First-principles data

At the LDA level, Na2CdSiSe3Te [Cm] (at 0.5 GPa) shows a computed minimum direct energy gap of 1.233 eV.
At the mBEEF level, MoPt2Al4 [R-3m] shows a D(E) averaged from about 0.4 eV below to about 0.4 eV above EF of 0.613 states/eV per atom.
At the HSEsol level, MoTlO4 [Cmmm] shows a largest atomic spin magnetic moment of 0.899 μB.
According to r²SCAN, Ti5Al [Cmmm] (+0.8% biaxial strain in the (001) plane) has a cell parameter a of 4.101 Å, a unit cell dimension b of 12.36 Å, a c-axis lattice parameter of 4.014 Å, a mass density of 4.346 g/cm³, an average nearest-neighbor distance of 2.867 Å and a minimum distance from Ti to its nearest neighbors of 2.867 Å.
According to GGA-PBEsol, U2RuC2 [I4/mmm] has a mass density of 14.05 g/cm³, an average nearest-neighbor distance of 2.180 Å, a cell parameter a of 3.398 Å, a c-axis lattice parameter of 12.31 Å and a mean distance d_avg of the 2 nearest atoms from the Ru site of 2.126 Å. As measured, it has c = 12.57 Å (filled MoSi2 type).
At the GGA-PBEsol level, Ca2TaO4 [I4/mmm] shows a ΔHf of -2.86 eV per atom.
At the PBE0 level, Li2GeBr4 [I4/mmm] shows a volume of 29.9 Å³/atom.
According to r²SCAN, CaPb2Te3 [C2/m] has a ΔE vs. Immm order of 3.652 meV per atom.
At the PET-MAD-S 1.6+D3(BJ) (machine-learned potential) level, Cu2ZnSiTe3S [Pc] (remark: without LO-TO splitting) shows a highest-frequency Γ mode without LO–TO splitting of 434 1/cm.
According to r²SCAN, NaCu2LaSb2 [P-3m1] has a computed band gap of 0.00 eV.
At the GGA-PBEsol level, UIr2 [Fd-3m] shows a D(E) averaged from about 0.2 eV below to about 0.2 eV above EF of 1.621 states/eV per atom, a DOS spin polarization near EF of 40.65 % and a largest atomic spin magnetic moment of 1.145 μB.
At the rSCAN level, SnO2 [Fm-3m] (on the lattice of PbO2) shows a computed band gap of 0.00 eV. Experimentally, unstrained SnO2 (phase not stated) has a band gap of 3.5 eV (before swift heavy ion irradiation).